Simulation summary

Bi substituting for Ge in Ta4AlGe [I422] (1 in 4) was studied in BEEF-vdW, where its density of states N(E) averaged over approximately E_F ± 0.4 eV equals 0.636 states/eV per atom. Within r²SCAN+SOC, Zr at the Ti position (Zr_Ti) (site 2 of 2) in NbTi3Ge8 [C222, orthorhombic] (substitution level 1/6) is found to have a density of states N(E) averaged over approximately E_F ± 0.4 eV of 0.307 states/eV per atom. Within r²SCAN, a substitutional Sn impurity (Sn_Cu) in copper (substitution level 1/27) is found to have a density of states N(E) averaged over approximately E_F ± 0.4 eV of 0.302 states/eV per atom. AlAu5Ca [I-4m2, tetragonal] was studied in LDA, where its density of states N(E) averaged over approximately E_F ± 0.4 eV equals 0.339 states/eV per atom. CoCrHf [Amm2, orthorhombic] was studied in LDA, where its density of states N(E) averaged over approximately E_F ± 0.4 eV equals 1.155 states/eV per atom. Within HSE06, Rh2MoWO10 [Pmm2] is found to have a density of states N(E) averaged over approximately E_F ± 0.4 eV of 0.095 states/eV per atom, a degree of spin polarisation around E_F of -55.22 % and a largest local spin magnetic moment μ_spin of 0.599 μ_B. A substitutional Fe impurity (Fe_Sn) in alpha-tin [Fd-3m, cubic] (3.12% Fe substitution) was studied in HSE06, where its density of states N(E) averaged over approximately E_F ± 0.4 eV equals 0.142 states/eV per atom and its largest local spin magnetic moment μ_spin equals 3.684 μ_B. PbSn3La4O4 [I4mm, tetragonal] was studied in r²SCAN (remark: doubtful), where its density of states N(E) averaged over approximately E_F ± 0.4 eV equals 0.241 states/eV per atom. Within HSE06, In6Pt [P4/mmm, tetragonal] is found to have a density of states N(E) averaged over approximately E_F ± 0.4 eV of 0.417 states/eV per atom. PdFe4Nb [F-43m, cubic] was studied in LDA, where its density of states N(E) averaged over approximately E_F ± 0.4 eV equals 1.121 states/eV per atom, its degree of spin polarisation around E_F equals -13.44 % and its largest local spin magnetic moment μ_spin equals 1.696 μ_B. A neutral Ge vacancy defect (Vac_Ge) in Mn3Ta2Ge [P6_3/mmc, hexagonal] (periodic cell with 36 atoms) was studied in HSE12s, where its density of states N(E) averaged over approximately E_F ± 0.4 eV equals 0.599 states/eV per atom, its degree of spin polarisation around E_F equals 10.02 %, its total spin moment per cell equals 58.11 μ_B and its largest local spin magnetic moment μ_spin equals 3.902 μ_B. Mn4N3 [I4/mmm, tetragonal] was studied in PBEsol, where its density of states N(E) averaged over approximately E_F ± 0.4 eV equals 0.634 states/eV per atom, its degree of spin polarisation around E_F equals 17.16 % and its largest local spin magnetic moment μ_spin equals 2.490 μ_B. Within r²SCAN+SOC, Cu at the In position (Cu_In) (4-fold site) in In7Pt3 [Im-3m, cubic] (substitution level 1/28) is found to have a density of states N(E) averaged over approximately E_F ± 0.4 eV of 0.283 states/eV per atom. Within OFR2, Ni4Sc3Ge2Si2 [Immm, orthorhombic] is found to have a density of states N(E) averaged over approximately E_F ± 0.4 eV of 0.509 states/eV per atom. Within HSE06, Ba4ScBi3O12 [Im-3m] is found to have a density of states N(E) averaged over approximately E_F ± 0.4 eV of 0.124 states/eV per atom. tantalum triselenide [P2_1/m, monoclinic] was studied in HSE12s, where its density of states N(E) averaged over approximately E_F ± 0.4 eV equals 0.130 states/eV per atom.